Relaxed structures from a DFT study of Mo(CH3C(CH2)(CH3)N)((CH3)3CN)(N(CH3)2)2 adsorbed on Mo/Si-terminated tetragonal MoSi2(110)

They can include metastable forms and reference structures, such as a clean host or a free molecule. Learned potentials proposed many of the starting structures, and made any amorphous part.

A slab (C12H29Mo37N4Si72), relaxed in rev-vdW-DF2 with the first 54 atoms held:
154
Lattice="13.6297 0 0 -6.8034 11.8102 0 0 0 25" pbc="T T F"
Si 3.422 0.648 6
Si 7.966 0.648 6
Si 12.509 0.648 6
Mo 1.138 1.968 6
Mo 5.681 1.968 6
Mo 10.224 1.968 6
Si -1.147 3.289 6
Si 3.396 3.289 6
Si 7.94 3.289 6
Si 1.154 4.585 6
Si 5.698 4.585 6
Si 10.241 4.585 6
Mo -1.13 5.905 6
Mo 3.413 5.905 6
Mo 7.956 5.905 6
Si -3.415 7.226 6
Si 1.129 7.226 6
Si 5.672 7.226 6
Si -1.113 8.521 6
Si 3.43 8.521 6
Si 7.973 8.521 6
Mo -3.398 9.842 6
Mo 1.145 9.842 6
Mo 5.689 9.842 6
Si -5.683 11.162 6
Si -1.139 11.162 6
Si 3.404 11.162 6
Mo 0 0 8.274
Mo 4.543 0 8.274
Mo 9.086 0 8.274
Si 2.259 1.321 8.274
Si 6.802 1.321 8.274
Si 11.345 1.321 8.274
Si 0.017 2.616 8.274
Si 4.56 2.616 8.274
Si 9.103 2.616 8.274
Mo -2.268 3.937 8.274
Mo 2.275 3.937 8.274
Mo 6.819 3.937 8.274
Si -0.009 5.257 8.274
Si 4.534 5.257 8.274
Si 9.077 5.257 8.274
Si -2.251 6.553 8.274
Si 2.292 6.553 8.274
Si 6.835 6.553 8.274
Mo -4.536 7.873 8.274
Mo 0.008 7.873 8.274
Mo 4.551 7.873 8.274
Si -2.277 9.194 8.274
Si 2.266 9.194 8.274
Si 6.809 9.194 8.274
Si -4.519 10.49 8.274
Si 0.024 10.49 8.274
Si 4.568 10.49 8.274
Si 12.482 0.647 10.543
Mo 1.131 1.985 10.502
Mo 5.683 1.986 10.519
Mo 10.222 1.968 10.512
Si -1.155 3.29 10.546
Mo -1.121 5.895 10.498
Mo 3.406 5.883 10.533
Mo 7.96 5.904 10.528
Mo 1.144 9.841 10.517
Mo 5.684 9.848 10.52
Si 3.446 0.645 10.563
Si 7.964 0.647 10.553
Si 3.415 3.276 10.596
Si 7.948 3.292 10.562
Si 1.166 4.577 10.573
Si 5.702 4.595 10.559
Si 10.235 4.59 10.569
Si -3.418 7.229 10.577
Si 1.146 7.219 10.561
Si 5.678 7.231 10.566
Si -1.108 8.51 10.556
Si 3.431 8.519 10.567
Si 7.972 8.531 10.592
Mo -3.388 9.85 10.595
Si -5.69 11.153 10.554
Si -1.133 11.168 10.589
Si 3.396 11.158 10.573
Si 2.127 1.283 12.64
Mo 13.582 0.002 12.695
Mo -2.255 3.943 12.704
Mo 6.84 3.944 12.726
Mo 0.03 7.841 12.69
Mo 4.558 7.871 12.711
Mo 2.25 11.807 12.715
Mo 4.506 0.041 12.8
Si 6.786 1.301 12.762
Si 11.283 1.312 12.834
Si -0.035 2.622 12.765
Si 9.131 2.621 12.802
Si 0.01 5.257 12.783
Si 4.561 5.305 12.799
Si -2.203 6.51 12.754
Si 2.339 6.534 12.85
Si 6.887 6.566 12.839
Mo -4.529 7.871 12.757
Si 2.242 9.195 12.823
Si 0.023 10.457 12.843
Si 4.558 10.462 12.829
Si 4.641 2.648 12.888
Mo 2.306 3.868 12.867
Si 9.088 5.294 12.851
Si -2.176 9.177 12.897
Si 6.773 9.203 12.851
Si -4.628 10.565 12.998
N -3.599 11.18 14.428
C -3.003 8.816 14.624
H -3.985 8.198 14.665
H 6.918 3.205 14.76
H -6.257 11.677 14.816
Mo 3.227 1.673 14.918
N 2.338 3.777 15.073
H -2.305 8.138 15.147
H 0.301 3.197 15.365
H 4.218 4.719 15.351
C -3.266 10.104 15.421
H 7.035 0.789 15.53
H 0.617 4.949 15.471
H -1.155 10.618 15.54
H -0.464 1.161 15.605
C 1.02 3.947 15.713
H 6.001 4.471 15.718
H 2.818 5.755 15.698
C 0.395 0.473 15.751
C 6.619 3.571 15.779
C 3.214 4.724 15.783
N 4.654 2.004 15.92
H -5.353 9.632 15.863
N 1.613 1.161 16.102
C -2.011 10.452 16.213
H 7.557 3.827 16.295
C -4.421 9.866 16.402
C 6.909 1.214 16.537
C 5.926 2.4 16.517
H 6.915 11.545 16.521
H 1.102 3.886 16.811
H -2.181 11.37 16.791
H 7.892 1.564 16.887
H 3.273 4.462 16.855
H -1.756 9.636 16.907
H -4.18 9.007 17.048
H -4.584 10.743 17.037
H 6.564 0.42 17.21
C 1.607 1.501 17.514
H 0.691 2.05 17.812
H 2.479 2.116 17.771
C 5.637 2.838 17.967
H 5 3.732 17.992
H 1.638 0.587 18.146
H 5.128 2.028 18.509
H 6.58 3.067 18.486

A slab (C12H29Mo37N4Si72), relaxed in rev-vdW-DF2 with the first 54 atoms held:
154
Lattice="13.6297 0 0 -6.8034 11.8102 0 0 0 25" pbc="T T F"
Si 3.422 0.648 6
Si 7.966 0.648 6
Si 12.509 0.648 6
Mo 1.138 1.968 6
Mo 5.681 1.968 6
Mo 10.224 1.968 6
Si -1.147 3.289 6
Si 3.396 3.289 6
Si 7.94 3.289 6
Si 1.154 4.585 6
Si 5.698 4.585 6
Si 10.241 4.585 6
Mo -1.13 5.905 6
Mo 3.413 5.905 6
Mo 7.956 5.905 6
Si -3.415 7.226 6
Si 1.129 7.226 6
Si 5.672 7.226 6
Si -1.113 8.521 6
Si 3.43 8.521 6
Si 7.973 8.521 6
Mo -3.398 9.842 6
Mo 1.145 9.842 6
Mo 5.689 9.842 6
Si -5.683 11.162 6
Si -1.139 11.162 6
Si 3.404 11.162 6
Mo 0 0 8.274
Mo 4.543 0 8.274
Mo 9.086 0 8.274
Si 2.259 1.321 8.274
Si 6.802 1.321 8.274
Si 11.345 1.321 8.274
Si 0.017 2.616 8.274
Si 4.56 2.616 8.274
Si 9.103 2.616 8.274
Mo -2.268 3.937 8.274
Mo 2.275 3.937 8.274
Mo 6.819 3.937 8.274
Si -0.009 5.257 8.274
Si 4.534 5.257 8.274
Si 9.077 5.257 8.274
Si -2.251 6.553 8.274
Si 2.292 6.553 8.274
Si 6.835 6.553 8.274
Mo -4.536 7.873 8.274
Mo 0.008 7.873 8.274
Mo 4.551 7.873 8.274
Si -2.277 9.194 8.274
Si 2.266 9.194 8.274
Si 6.809 9.194 8.274
Si -4.519 10.49 8.274
Si 0.024 10.49 8.274
Si 4.568 10.49 8.274
Mo 5.679 1.962 10.518
Mo 10.226 1.978 10.513
Si -1.157 3.291 10.539
Mo -1.135 5.905 10.516
Mo 3.404 5.882 10.521
Mo 7.96 5.907 10.506
Mo -3.393 9.849 10.526
Mo 1.149 9.84 10.515
Mo 5.704 9.854 10.528
Si 3.424 0.649 10.562
Si 12.507 0.632 10.589
Si 7.965 0.651 10.559
Mo 1.143 1.965 10.573
Si 3.392 3.285 10.586
Si 7.94 3.292 10.567
Si 1.157 4.585 10.585
Si 5.697 4.59 10.564
Si 10.226 4.596 10.555
Si -3.413 7.225 10.568
Si 1.137 7.23 10.562
Si 5.671 7.224 10.555
Si -1.108 8.52 10.568
Si 3.44 8.529 10.574
Si 7.968 8.52 10.558
Si -5.682 11.156 10.557
Si -1.123 11.155 10.562
Si 3.41 11.155 10.582
Mo 9.079 0.023 12.698
Si -0.032 2.712 12.745
Mo 6.817 3.944 12.71
Mo 11.356 3.934 12.699
Mo 4.542 7.834 12.701
Mo -4.546 7.895 12.706
Mo 0.017 7.87 12.715
Mo -2.25 11.801 12.716
Si 6.81 1.332 12.825
Si 11.268 1.308 12.771
Si 4.627 2.605 12.785
Si 9.104 2.623 12.822
Si -0.046 5.323 12.796
Si 4.51 5.277 12.812
Si 9.051 5.289 12.826
Si -2.244 6.545 12.839
Si 2.325 6.538 12.8
Si 6.842 6.537 12.801
Si -2.279 9.182 12.811
Si 2.279 9.222 12.817
Si 6.781 9.186 12.786
Si -4.491 10.456 12.793
Si 0.058 10.47 12.832
Si 2.313 1.277 12.873
Mo 2.264 3.902 12.909
Mo -0.002 0.075 12.974
Si 4.543 10.47 13.225
H -2.493 11.295 14.728
H 11.653 3.255 14.767
N 13.268 0.267 14.869
Mo 1.039 1.863 15.03
N 2.306 3.936 15.089
C 4.752 10.284 15.144
H 4.969 1.117 15.328
H 5.333 9.355 15.296
H 4.15 2.913 15.352
H 0.65 5.243 15.389
H 10.7 1.127 15.464
H 2.254 6.018 15.505
C 4.595 0.128 15.611
H 4.243 4.677 15.59
H 3.768 10.121 15.616
C -1.573 3.665 15.732
C 3.607 3.78 15.746
H -1.466 4.766 15.661
C 1.68 5.096 15.733
H -4.381 10.151 15.839
C 5.489 11.464 15.814
N 2.296 0.994 15.932
N -0.329 3.009 16.072
H -1.394 11.385 16.105
C 11.24 0.664 16.303
C 3.353 0.201 16.52
H 11.255 3.465 16.472
H 6.958 10.156 16.735
H 3.471 3.647 16.836
H 1.675 4.98 16.831
C -3.949 10.572 16.76
H 10.501 0.133 16.924
H 11.701 1.444 16.911
C 6.256 10.943 17.037
H -3.104 9.936 17.069
C -0.065 3.189 17.493
H 6.819 11.756 17.521
H -4.707 10.549 17.55
H 4.231 1.806 17.73
H 0.938 2.824 17.756
H -0.137 4.254 17.792
H 5.548 10.518 17.766
C 3.763 0.824 17.87
H -0.801 2.638 18.118
H 4.479 0.166 18.386
H 2.876 0.944 18.51

A slab (C12H29Mo37N4Si72), relaxed in rev-vdW-DF2 with the first 54 atoms held:
154
Lattice="13.6297 0 0 -6.8034 11.8102 0 0 0 25" pbc="T T F"
Si 3.422 0.648 6
Si 7.966 0.648 6
Si 12.509 0.648 6
Mo 1.138 1.968 6
Mo 5.681 1.968 6
Mo 10.224 1.968 6
Si -1.147 3.289 6
Si 3.396 3.289 6
Si 7.94 3.289 6
Si 1.154 4.585 6
Si 5.698 4.585 6
Si 10.241 4.585 6
Mo -1.13 5.905 6
Mo 3.413 5.905 6
Mo 7.956 5.905 6
Si -3.415 7.226 6
Si 1.129 7.226 6
Si 5.672 7.226 6
Si -1.113 8.521 6
Si 3.43 8.521 6
Si 7.973 8.521 6
Mo -3.398 9.842 6
Mo 1.145 9.842 6
Mo 5.689 9.842 6
Si -5.683 11.162 6
Si -1.139 11.162 6
Si 3.404 11.162 6
Mo 0 0 8.274
Mo 4.543 0 8.274
Mo 9.086 0 8.274
Si 2.259 1.321 8.274
Si 6.802 1.321 8.274
Si 11.345 1.321 8.274
Si 0.017 2.616 8.274
Si 4.56 2.616 8.274
Si 9.103 2.616 8.274
Mo -2.268 3.937 8.274
Mo 2.275 3.937 8.274
Mo 6.819 3.937 8.274
Si -0.009 5.257 8.274
Si 4.534 5.257 8.274
Si 9.077 5.257 8.274
Si -2.251 6.553 8.274
Si 2.292 6.553 8.274
Si 6.835 6.553 8.274
Mo -4.536 7.873 8.274
Mo 0.008 7.873 8.274
Mo 4.551 7.873 8.274
Si -2.277 9.194 8.274
Si 2.266 9.194 8.274
Si 6.809 9.194 8.274
Si -4.519 10.49 8.274
Si 0.024 10.49 8.274
Si 4.568 10.49 8.274
Mo 1.127 1.965 10.515
Mo 5.673 1.961 10.534
Mo 10.226 1.973 10.504
Mo -1.123 5.905 10.518
Mo 3.418 5.896 10.493
Mo 7.966 5.908 10.503
Si -3.406 7.224 10.547
Si 5.689 7.22 10.543
Si 3.434 8.507 10.55
Mo 5.685 9.84 10.512
Mo -3.39 9.858 10.519
Si 7.972 0.647 10.587
Si 12.495 0.649 10.556
Si 3.417 0.656 10.585
Si -1.146 3.287 10.563
Si 3.401 3.274 10.575
Si 7.951 3.296 10.55
Si 1.154 4.579 10.563
Si 5.703 4.576 10.551
Si 10.244 4.593 10.562
Si 1.124 7.216 10.576
Si -1.108 8.524 10.581
Si 7.971 8.526 10.553
Mo 1.153 9.841 10.611
Si -5.693 11.163 10.562
Si -1.147 11.185 10.593
Si 3.399 11.166 10.598
Mo -2.263 3.938 12.705
Mo 2.277 3.915 12.7
Mo 6.851 3.994 12.7
Si 4.522 5.235 12.741
Mo 4.572 7.826 12.677
Mo -4.522 7.876 12.68
Mo 6.778 11.803 12.702
Mo 9.041 0.036 12.791
Si 2.184 1.314 12.797
Si 11.296 1.331 12.808
Si 6.793 1.409 12.771
Si 0.013 2.592 12.828
Si 9.143 2.646 12.78
Si 0.006 5.258 12.833
Si 9.08 5.282 12.823
Si -2.231 6.542 12.817
Si 2.334 6.49 12.755
Si 6.887 6.583 12.794
Mo 0.002 7.842 12.759
Si -2.303 9.153 12.796
Si 6.782 9.191 12.831
Si -4.553 10.441 12.774
Si 4.566 10.441 12.809
Si 2.365 9.129 12.897
Mo -2.367 11.751 12.898
Si -0.064 10.515 12.968
Si 4.602 2.696 13.205
N 0.765 11.048 14.525
C 1.581 8.773 14.647
H 0.561 8.226 14.69
H 6.755 3.874 14.875
Mo 6.145 0.79 15.017
N -2.309 11.657 14.99
N 4.899 2.801 15.091
H 2.26 8.06 15.145
H -5.058 11.198 15.098
H 5.281 4.907 15.215
H 3.394 10.897 15.181
H 8.983 1.731 15.328
H -3.83 9.104 15.304
C 5.769 3.934 15.414
C 1.379 10.059 15.459
H 2.972 2.135 15.613
H -2.09 9.115 15.6
H 3.188 3.904 15.723
C 3.676 2.923 15.896
C -3.051 9.479 15.985
C 2.734 10.552 15.992
C -3.104 11.019 16.095
C -4.591 11.412 16.071
H 2.045 0.66 16.305
C 8.589 2.055 16.302
H 8.62 3.164 16.334
H -0.484 9.419 16.405
N 7.239 1.559 16.529
H 6.058 3.915 16.479
H 3.248 9.742 16.531
C 0.511 9.776 16.688
H 2.583 11.388 16.687
H -5.123 10.813 16.827
H 3.904 2.842 16.974
H -3.222 9.027 16.975
H 9.284 1.692 17.085
H 0.989 8.998 17.305
H 0.412 10.683 17.301
C -2.562 11.457 17.464
H 4.098 0.726 17.599
H -1.501 11.216 17.588
C 6.843 1.862 17.892
H 5.775 1.694 18.055
H 7.073 2.916 18.151
H -3.122 10.945 18.261
H 7.404 1.233 18.614
